Simulation summary

According to HSE06 ΔSCF on r2SCAN+rVV10 geometries, a surface Ge atom (bonded to 3 Ge, and to Ge of the adsorbate; 0.4 Å below the adsorbate-free surface's top heavy atom) beside reacted GeCl4 (split into Cl2Ge (on Ge) and 2 × Cl (on Ge)) on bare Ge(100) slab with p(2×2) dimer buckling (0.78 nm⁻² coverage) (remark: its lab check passed, but had no case like this; a 3p hole stands in for the 3d one; other products may be lower) has a binding energy E_b of the germanium 3d5/2 level with respect to the vacuum level of the surface without adsorbates (calibrated to one measured line) of 33.79 eV and a Ge 3d5/2 relative binding energy (substrate line set to zero) of -0.03 eV.

At the PBEsol on r2SCAN geometries level, Fe on Ti's site in TiSi (Pnma) (remark: not checked against measurements) shows a Fe impurity formation energy, referenced to bulk Fe and bulk Ti of 2.21 eV.

At the ωB97M-V//ωB97X-D3(BJ) level, the THF-loss channel leading to WF₆⁻ in gas-phase DEA to WF₆·THF (thf: tetrahydrofuran) (remark: not checked against measurements) shows a reaction threshold energy from thermochemistry at 0 K of -2.92 eV.

According to HSE06 (relaxed in HSE06) + transition-state theory with r2SCAN prefactors, interstitial N₂ in amorphous Ga-Zn-O (Ga:Zn = 1:1) (sites beside voids, averaged) (remark: a learned potential made the glass; not checked against measurements; a lower hop is often missed; one hop doesn't show how mobile it is) has a log10 of the lowest-barrier hop rate per second for N₂ migration, charge 0, at 100 °C of -8.6, a log10 of the lowest-barrier hop rate per second for N₂ migration, charge 0, at 250 °C of -2.6 and a log10 of the lowest-barrier hop rate per second for N₂ migration, charge 0, at 400 °C of 0.7.